First-principles data

[RPBE on r2SCAN geometries] Zn at an Ru site in a-Ru72B28, mean over sites (remark: the same calculation in r2SCAN missed its lab check; a learned potential made the glass; other atoms move most in some hops; some hops end in hardly any well; some hops differ from the host atom's; sites were chosen for an easy hop of the host's atom): activation energy of the vacancy hop relative to Ru's own (barrier difference less binding) = -0.60 eV
[r2SCAN] P at an Ru site in a-Ru70Ta30, mean over sites (remark: this method missed its lab check; a learned potential made the glass; sites were chosen for an easy hop of the host's atom): activation energy of the vacancy hop relative to Ru's own (barrier difference less binding) = -0.35 eV